Crystal  Space group  Method  Energy of formation [eV/atom]
Lu1 N2 Sc1  R-3m, #166  r2SCAN  -2.1
Pd3S8  R-3  r2SCAN+rVV10  -0.2